YCdKF₆ (P312, trigonal) was studied in r2SCAN, where its electron effective mass m* equals 0.65 m0.
Within rVV10, BaSb₂Te₄ (R3̄m, rhombohedral) (remark: doubtful: the gap is so narrow that the bands may be inverted) is found to have an electron effective mass m* of 0.11 m0.
Zn₂MgSrHF₇ (Amm2, orthorhombic) was studied in GLLB-SC, where its electron effective mass m* equals 0.88 m0.
Within r2SCAN, CaSrNCl (R3m, rhombohedral) is found to have an electron effective mass m* of 0.57 m0.
ZnAuCsTeSe (C2/m, monoclinic) was studied in PBEsol, where its electron effective mass m* equals 0.26 m0.
magnesium hafnate (Cmcm, orthorhombic) was studied in mBEEF, where its electron effective mass m* equals 0.82 m0.
Zn₂Cd₃MgSe₆ (P3m1, trigonal) was studied in r²SCAN+rVV10, where its electron effective mass m* equals 0.13 m0.
Within r²SCAN+D3(BJ)-ATM, CdZnLi₂Rb₂Se₄ (C222, orthorhombic) is found to have an electron effective mass m* of 0.22 m0.